First-principles data

free-standing ZrO2 slab (parent phase: tetragonal P42/nmc, orientation: (001), cation layers: 4), Miller indices referred to a 3.6 × 3.6 × 5.2 Å cell, 2 H2O adsorbed per 26 Å² surface cell on each side by HSE06 on r²SCAN+rVV10 geometries (remark: not checked against measurements; the film left that phase as it relaxed, and what it became depends on the search; sensitive to the arrangement of H) → magnitude of the difference between its faces' vacuum levels 0.01 eV